Simulation summary

r2SCAN+rVV10 predicts that C₂₀H₁₂FeN₈Pd in P1̄, #2 has a 3d orbital population per Fe atom (occupied states) of 6.5, a barycentre of the filled part of the Fe 3d band referenced to the valence band edge Ev of -1.06 eV, a 4d orbital population per Pd atom (occupied states) of 8.8, a barycentre of the filled part of the Pd 4d band referenced to the valence band edge Ev of -3.76 eV, a 2p orbital population per C atom (occupied states) of 2.6 and a barycentre of the filled part of the C 2p band referenced to the valence band edge Ev of -5.57 eV.
r2SCAN+U+rVV10 shifted to the HSE06 gap gives Tl₂CaMnBr₆ in R3̄, #148 a refractive index for 589 nm light polarised normal to the c axis of 2.07 and a refractive index nc at 589 nm of 2.03.
r²SCAN predicts that Y₂Pd₄Ga₃ in Cmce, #64 has a CIELAB lightness L* of 78, a CIELAB a* of 2, a CIELAB yellow-blue coordinate b* of 8 and a colour coordinate C* (CIELAB) of 8.
r²SCAN gives TiVCrMn in P4mm a Curie temperature of 1720 K, a MFA critical temperature Tc of 2620 K, a Curie–Weiss temperature of -3180 K and a bandwidth of spin-wave excitations of 951 meV.
r²SCAN predicts that TaNbNiP in P2₁/m, #11 has a formation energy of -0.79 eV per atom.
r²SCAN predicts that Ca2NbPt4Ge3 in P-4m2 has a free-carrier plasma frequency of 2.45 eV, a root-mean-square Fermi velocity of 2.45 ×10⁵ m/s, a product of electrical resistivity ρ and carrier mean free path λ of 22.3 ×10⁻¹⁶ Ω m², a ħω_p,min of 2.20 eV, an ωp,max of 2.56 eV and an electrical resistivity times electron mean free path (ρ·λ) for transport along the best axis of 20.2 ×10⁻¹⁶ Ω m².
r2SCAN + spin-orbit coupling gives KNa₂PO₂S₂ in C2, #5 a spin-orbit-induced spin splitting in the valence band of 0.00 meV and a SOC-induced conduction-band spin splitting of 0.00 meV.
r²SCAN gives RaSr₃Zr₄O₁₂ in Amm2, #38 a nearest-neighbour bond length d(Zr–O) of 2.08 angstrom, a nearest-neighbour bond length d(Sr–O) of 2.55 angstrom and a nearest-neighbour bond length d(Ra–O) of 2.86 angstrom.